Q: What does HSE06 give for a neutral missing B atom in B2 Ni3 Pt2 in #12 (35-atom cell)?
A: The D(E) averaged from about 0.4 eV below to about 0.4 eV above EF is 0.400 states/eV per atom.

Task: estimate the r2SCAN+rVV10 result for a free-standing 2D crystal of Mn1 Pt2 Se6 in #12 (1 layer).
Answer: cleaving energy 0.32 J/m²

Task: estimate the HISS result for a Fe1 Pd1 Si2 Y1(100) slab in #119 (5.9 Å film) (remark: doubtful).
Answer: net magnetic moment μ 0.65 Bohr magnetons per atom

Q: What does r²SCAN give for an Al2 Ga1 Ni4 Y1(10-10) slab in #166 (4.6 Å film)?
A: The γ_surf is 1.66 J/m².

Q: What does r2SCAN+D3(BJ) give for Ge on the As site (site 3 of 5) in As5 Ga6 In2 Sb3 in #156 (1 in 15) (remark: doubtful: it includes the strain energy of another functional's geometry)?
A: The energy of substitution is 0.94 eV.

Q: What does PBEsol give for Ba3Au4Al4 in I-42m?
A: The D(E) averaged from about 0.4 eV below to about 0.4 eV above EF is 0.645 states/eV per atom.

Q: What does r2SCAN+rVV10 give for a neutral Mg vacancy (site 1 of 2) in Mg2Cd3S5 in R3m (30-atom cell, from the pure elements)?
A: The formation energy is 6.53 eV.

Q: What does SevenNet-0 (machine-learned potential) give for Be2Ge2PAs3 in C2?
A: The G_Hill is 23.93 GPa, the VRH-averaged elastic modulus E is 64.05 GPa and the Poisson's ratio from the Hill-averaged bulk and shear moduli is 0.338.

Task: estimate the r²SCAN result for the (110) surface of ZrTi3Nb3 in P21/m (7.7 Å film).
Answer: electron work function 3.56 eV

Q: What does HSE06+D3(BJ) give for a neutral missing Ta atom (next to 3 S and 3 Se) in Mo1 S1 Se3 Ta1 in #156 (48-atom cell, from the pure elements) (remark: doubtful: it includes the strain energy of another functional's geometry)?
A: The formation energy is 4.72 eV.

Q: What does PBEsol give for Cd1 Ga3 V1 Zn2 in #12 (remark: doubtful: the cell and its end members may not have kept one structure)?
A: The ΔH_mix relative to VZn3Ga3 (R-3m) and VCd3Ga3 (R-3m) is 14.22 meV atom⁻¹.

Task: estimate the HSE06 result for Ag on the Ir site in Ir1 Rh1 Y2 in #225 (1 in 8).
Answer: D(E) averaged from about 0.4 eV below to about 0.4 eV above EF 0.361 states/eV per atom